Compound & Space group & Method & Computed layer band gap [eV] & Computed layer band gap with spin-orbit coupling [eV] \\
\hline
CH2HgN5 & P2_1/c & r2SCAN+rVV10 & 3.65 & 3.58 \\